We ran r2SCAN on the intermetallic Ti<sub>5</sub>Ru (110) surface in P4/mmm, no. 123 (4.3 Å film) and found that its surface energy σ is 1.9 J/m2.